First-principles data

bare TiN(100), reaction [Cl]* + Ru(EtCp)2 → EtCp* + [Cl]Ru(EtCp) (Ru(EtCp)2 = bis(ethylcyclopentadienyl)ruthenium) at a full inhibitor layer of dichlorodimethylsilane (bound by SiMe2Cl2 → SiC2H6Cl* + Cl*; 1.7 per nm²), less one molecule per cell,, 1.78 nm² cell; r²SCAN+rVV10; Bader charge on the reacting Ti atom in the transition state: 1.87 e; Bader charge on the reacting Cl atom in the transition state: -0.72 e; Bader charge on the reacting Ru atom in the transition state: 0.72 e